DFT results

At the r²SCAN on HSE06 geometries level, Cl on O's site next to Li on Ga's site in β-Ga2O3 (C2/m) (charge 0, spin 1/2, on the Ga site with 4 O at a mean 1.84 Å and the O site with 3 Ga at a mean 1.91 Å, about C1 symmetry) shows a total chlorine spin population of 0.01 electrons, a total gallium spin population of -0.02 electrons, a total lithium spin population of -0.01 electrons and a total oxygen spin population of 1.01 electrons.